## Cd2Hg2ZnSe5 (Cm), -0.75% biaxial strain in the (001) plane
PET-OMAD-S (machine-learned potential) results
lowest optical-branch frequency at the BZ center (negative for an imaginary mode): 20.29 1/cm